Calculated properties

r2SCAN on r2SCAN+rVV10 geometries run on unsupported (010) thin film of β-phase (C2/m) Ga₂O₃ with a thickness of 10 cation layers, top and bottom surfaces each with 10 H₂O added per 69 Å², Miller indices of the 12.2 × 3.0 × 5.8 Å cell (remark: not checked against measurements) finished: energy relative to the bulk β (C2/m) phase and free H2O at 0 K = -211.1 meV per cation